Within r²SCAN, orthorhombic Zn$_{2}$MgO$_{3}$ (#71) is found to have a net spin moment of 0.00 μB/atom. trigonal Sc$_{6}$Hg$_{2}$N$_{3}$S$_{2}$ (#164) was studied in r²SCAN, where its net spin moment equals 0.00 μB/atom. RbGa5 (Pmn21) was studied in r²SCAN+rVV10, where its net spin moment equals 0.00 μB/atom. TiSi2O6 (C2/m) was studied in r²SCAN, where its net spin moment equals 0.00 μB/atom. Within r²SCAN+U, Gd3CuO6 (P-1) is found to have a net spin moment of 0.00 μB/atom. monoclinic Mn$_{3}$Mg$_{10}$O$_{16}$ (#12) was studied in r²SCANh, where its net spin moment equals 0.00 μB/atom. Within r²SCAN, rhombohedral Pd$_{2}$Re$_{5}$ (#166) is found to have a net spin moment of 0.00 μB/atom. orthorhombic InAg$_{47}$S$_{24}$ (#38) was studied in r²SCANh, where its net spin moment equals 0.00 μB/atom. trigonal InGeAsO$_{6}$ (#149) was studied in HSE, where its net spin moment equals 0.00 μB/atom. Cd11Zn12BO23N (R3) was studied in B3LYP, where its net spin moment equals 0.00 μB/atom. trigonal Ti$_{2}$HfPdS$_{6}$ (#149) was studied in r²SCAN, where its net spin moment equals 0.00 μB/atom. Within optB86b-vdW, monoclinic Ge$_{3}$Se$_{5}$F$_{2}$ (#4) is found to have a net spin moment of 0.00 μB/atom. orthorhombic AlFeB (#63) was studied in r²SCAN, where its net spin moment equals 0.49 μB/atom. pyrite-type magnesium ditelluride was studied in HSEsol, where its net spin moment equals 0.00 μB/atom. Within r²SCAN, orthorhombic In$_{2}$Si$_{2}$O$_{5}$ (#72) is found to have a net spin moment of 0.00 μB/atom. infinite-layer barium cuprate was studied in r²SCAN+U, where its net spin moment equals 0.00 μB/atom. Within GGA-PBEsol, Rb4SrZr8W52Bi8 (P4/mmm) is found to have a net spin moment of 0.00 μB/atom. rhombohedral TiS (titanium monosulphide) (#160) was studied in r²SCAN+rVV10 (remark: the magnetic order is undecided), where its net spin moment equals 0.00 μB/atom. Within r²SCAN, monoclinic SnZnNa$_{2}$O$_{4}$ (#7) is found to have a net spin moment of 0.00 μB/atom. Within r²SCAN, Li7Hf14N18 (C2/m) is found to have a net spin moment of 0.00 μB/atom. TaSbO5 (P21/c) was studied in HSE, where its net spin moment equals 0.00 μB/atom. cubic yttrium oxide fluoride (#216) was studied in PBE0, where its net spin moment equals 0.00 μB/atom. Within r²SCAN, Zn3Ga4Ge6N14 (P3) is found to have a net spin moment of 0.00 μB/atom. Within r²SCAN, monoclinic PbTeO$_{3}$ (lead(II) tellurite) (#15) is found to have a net spin moment of 0.00 μB/atom. Within r²SCAN+rVV10, orthorhombic Be$_{3}$Se$_{2}$S (#44) is found to have a net spin moment of 0.00 μB/atom. orthorhombic CuFe$_{3}$BaAs$_{3}$ (#49) was studied in r²SCAN, where its net spin moment equals 0.00 μB/atom. hexagonal Mo$_{3}$Ti$_{18}$CsC$_{18}$O$_{6}$ (#189) was studied in r²SCAN, where its net spin moment equals 0.00 μB/atom. Within r²SCAN, rhombohedral LiSiB$_{6}$ (#166) is found to have a net spin moment of 0.00 μB/atom. Within r²SCAN+rVV10, In3Al7Sb10 (C222) is found to have a net spin moment of 0.00 μB/atom. Within r²SCAN, monoclinic HgAg$_{2}$GeSeS$_{3}$ (#8) is found to have a net spin moment of 0.00 μB/atom. rhombohedral Cu$_{3}$Ag$_{3}$Cs$_{2}$Ge$_{8}$Si$_{6}$S$_{24}$ (#146) was studied in r²SCAN+rVV10, where its net spin moment equals 0.00 μB/atom. Within r²SCAN, Gd2UO6 (P-3m1) is found to have a net spin moment of 0.00 μB/atom.